DFT results

- zinc-blende AlP (F-43m), Ta on Al's site, with the pure elements as reservoirs: r2SCAN with HSE06 band edges (remark: not checked against measurements) formation energy with Fermi level in mid gap 2.33 eV, most stable charge with Fermi level in mid gap 1 e
- NH2/NH-terminated a-Si3N4 with 5.2 HCl/nm² adsorbed (rearranged structure), 1.16 nm² slab cell: r2SCAN+rVV10 (remark: a rebuilt layer, which a real surface needn't reach; from a provisional projection; one patch of a glass that a learned potential made) mean ICOHP of the intact back bonds to N before the modification (surface Si bonded to 1 Cl of the added atoms) -8.11 eV, mean ICOHP of the intact back bonds to N after the modification (surface Si bonded to 1 Cl of the added atoms) -8.26 eV
- HBr-dosed m-HfO2(-111), initially clean, at an uptake of 5.3 HBr nm⁻², removal of one surface atom as HfBr4(g), 1.31 nm² slab cell: r2SCAN+rVV10 (remark: not checked against measurements; a rebuilt layer, which a real surface needn't reach; an upper bound) removal energy (at the easiest site found, with any ligands taken from the surface) 5.82 eV
- Ti2N (P42/mnm), Ag migration by the interstitial mechanism: HSE06 on r2SCAN geometries (remark: not checked against measurements; a hybrid on so coarse a k-mesh is unreliable in a metal) migration barrier (along [001]) 0.43 eV
- amorphous InGaZnO4, O atom (bonded to 1 In, 1 Ga and 2 Zn; 2.86 Å from the defect) at an O vacancy holding two H (charge 0; as two H on metals; the missing O was bonded to 3 In and 1 Zn; nearest metals In at 2.1 Å, In at 2.3 Å, Zn at 2.3 Å, In at 2.4 Å and Zn at 2.9 Å): LAK on r2SCAN geometries (remark: such values missed their lab check; a learned potential made the glass; includes a lasting rearrangement of the glass) quadrupole coupling C_Q of ¹⁷O 3.56 MHz
- CH2C(C)CH2* → CH2C(C)CH* + H* on the Si-terminated tetragonal MoSi2(112) surface: harmonic transition-state theory on RPBE//rev-vdW-DF2 (remark: the surface itself rearranges) log10 of the forward rate constant in s⁻¹ (200 °C) -3.2, log10 of the forward rate constant in s⁻¹ (300 °C) -0.6, log10 of the forward rate constant in s⁻¹ (400 °C) 1.3, log10 of the backward rate constant in s⁻¹ (300 °C, per site at unit coverages) 0.1
- amorphous In-Ga-Zn oxide (In:Ga:Zn = 3:2:1), In atom (bonded to 6 O at 2.09 to 2.26 Å), defect-free, quenched sample 1: r²SCAN (remark: such values missed their lab check, which had only other elements; a learned potential made the glass) quadrupole coupling C_Q of ¹¹⁵In -159 MHz, field-gradient asymmetry η 0.26
- gas-phase dissociation Ga(OEt)2⁺ → Ga(OEt)⁺ + OEt: ωB97M-V//ωB97X-D3(BJ) (remark: not checked against measurements; unsure, as CCSD(T) disagrees; a structure keeps a stray imaginary mode) dissociation energy at 0 K 3.21 eV
- the gas-phase dissociative electron attachment e⁻ + SbBr2(NH2) → SbBr2 + NH2⁻: CCSD(T)//ωB97X-D3(BJ) (remark: not checked against measurements) thermochemical threshold energy at 0 K 2.09 eV
- Mn-doped, O-deficient tetragonal HfO2 (P42/nmc) with Mn on 9.38% of cation sites and compensating vacancies on 4.69% of O sites, zero external stress, random alloy modelled by one Hf29Mn3O61 SQS: LDA (remark: the same calculation in r2SCAN+rVV10 missed its lab check; the tetragonal cell is distorted, and is tetragonal only on average) mean static permittivity (at fixed strain) 25.3, lowest principal static permittivity (at fixed strain) 24.0, middle principal static permittivity (at fixed strain) 25.0, highest principal static permittivity (at fixed strain) 26.9
- gaseous La(OMe)2⁻, singlet, anion of: dimethoxolanthanum: PBE0-D3(BJ)//ωB97X-D3(BJ) electronic energy of the triplet relative to the singlet 0.35 eV
- Rh (No. 225), freestanding 3.08-nm-thick (111)-oriented thin film, thickness 14 ML, temperature 300 K, current direction [1-21]: PBEsol on rescaled r2SCAN geometries (remark: not checked against measurements; functionals differ widely on its moments) ballistic conductance per width 71.7 G₀/nm, ballistic conductance per cross-sectional area 1.82 ×10¹⁵ S/m², ratio to the bulk's ballistic conductance per area 0.783, ratio to the bulk's conductivity (at the same constant relaxation time) 0.660
- deformation-type (intrinsic) stacking fault on (111) in a random fcc Ir0.5Pt0.5 alloy, segregation-free: r²SCAN (remark: this method missed its lab check) fault energy 381 mJ/m²
- initially bare Si(100), with buckled dimers (p(2×2)), then modified (added HCl: 5.1 per nm²), recoil ejection of Cl from the surface, kick along the outward normal to the Cl atom, which has 1 Cl-Si bond to the surface and is outermost, 1.18 nm² cell at 0 K, one trajectory after a recoil of 5.14 eV: r2SCAN molecular dynamics magnetic moment within the Cl's atomic spheres (at 10.11 fs) 0.00 μB, magnetic moment within the Cl's atomic spheres (at 22.4 fs) 0.00 μB, magnetic moment within the Cl's atomic spheres (at 35.6 fs) 0.00 μB, magnetic moment within the Cl's atomic spheres (at 55.4 fs) 0.36 μB, magnetic moment within the Cl's atomic spheres (at 79.6 fs) 0.46 μB
- Sc3Rh5B2 (No. 127), r2SCAN-relaxed structure: LAK + Boltzmann transport with a constant mean free path (remark: the same calculation in r2SCAN missed its lab check; so anisotropic that a polycrystal's value can lie far from the mean) ordinary weak-field Hall coefficient at 295 K (negative if electron-like) (field along a) 7.33 ×10⁻¹⁰ m³/C, ordinary weak-field Hall coefficient at 295 K (negative if electron-like) (field along c) 17.5 ×10⁻¹⁰ m³/C, ordinary weak-field Hall coefficient at 295 K (negative if electron-like) (averaged over directions) 10.7 ×10⁻¹⁰ m³/C
- Co(0001) surface reaction cyclo[CH2CH2CHCHCH]* → HCp* + H* (HCp = cyclopentadiene): RPBE//rev-vdW-DF2 activation barrier from the adsorbed reactant 0.41 eV